{"formula": "C₆CrMo₂NbW₂", "sg": "Cm, No. 8", "case": "-1.2% biaxial strain in the (001) plane", "xc": "DFT (PBEsol)", "volume per atom [Å³ per atom]": 9.9}
{"formula": "Co₃Ge", "sg": "Fm3̄m, No. 225", "xc": "GAM", "volume per atom [Å³ per atom]": 11.4}
{"formula": "Co₂Fe₈Pt", "sg": "C2/m, No. 12", "xc": "MACE-MPA-0 (machine-learned potential)", "volume per atom [Å³ per atom]": 12.3}
{"formula": "Pd₂PtYb", "sg": "P4/mmm, No. 123", "case": "+0.8% biaxial strain in the (001) plane", "xc": "LDA+SOC", "volume per atom [Å³ per atom]": 16.0}
{"formula": "MnAl6", "sg": "Cmcm", "case": "-1.6% uniaxial strain along [010]", "xc": "r2SCAN+rVV10", "volume per atom [Å³ per atom]": 14.8}
{"formula": "Al₄Co₄TaTi₃", "sg": "Pmm2, No. 25", "case": "+0.5% biaxial strain in the (001) plane", "xc": "PET-OMat-S (machine-learned potential)", "volume per atom [Å³ per atom]": 14.0}
{"formula": "Ir₂P₂Sr", "sg": "I4/mmm, No. 139", "xc": "DFT (r2SCAN)", "volume per atom [Å³ per atom]": 18.7}
{"formula": "Cu₃Pt₄", "sg": "R3, No. 146", "xc": "DFT (PBEsol)", "volume per atom [Å³ per atom]": 13.6}